DFT results

Pt3Pd (P63/mmc) | hybrid DFT (HSE06) (remark: doubtful: it includes the strain energy of another functional's geometry) | formation energy 0.03 eV/atom
Sn1 Zn2 Zr5 (Fmmm), neutral Zr_Zn defect, 32-atom cell | BEEF-vdW | density of states within about 0.4 eV of the Fermi level 1.157 states/eV per atom
Au1 S2 Sb2, 2D form | DFT (LDA) | work function 4.72 eV
S2 Se2 Sn1 V1 (P2/m) | rev-vdW-DF2 | formation energy -0.56 eV/atom